Computed values

Formula & Space group & System & Method & Work function [eV] \\
\hline
CoNiSi$_{4}$ (11$\bar{2}$0) & R$\bar{3}$m & 7.5 Å film & PBE & 4.97 \\
RuIrSi$_{4}$ (11$\bar{2}$0) & R$\bar{3}$m & 5.7 Å film & PBEsol & 4.84 \\